Calculated properties

Crystal  Symmetry  Method  Result
ScPt6Sb  P4/mmm  r²SCAN+rVV10  shear modulus 68 GPa; modulus of elasticity 186 GPa
ordered Hg0.2Cd0.8Te  R3m  r²SCAN  D_calc 6.06 g/cc; formation energy with respect to competing phases 2 meV atom⁻¹; cohesive energy per atom 2.10 eV per atom